DFT results

We ran optB88-vdW//r2SCAN+rVV10 on the reaction SiH3(NSi2H6) → SiH2(NSi2H6)* + H* at a full inhibitor layer of aniline (bound by aniline → C6H6N* + ½ H2; 2.7 per nm²) on clean tungsten (110) surface (1.48 nm² cell) (remark: not checked against measurements; the inhibitors move aside, over an unknown barrier; the top may be a constrained point on the way into the layer) and found that its ΔE_TS (vs. separated reactants) is -0.47 eV and its TS energy on the inhibited surface relative to that on the uninhibited surface, each at its best site is 4.90 eV.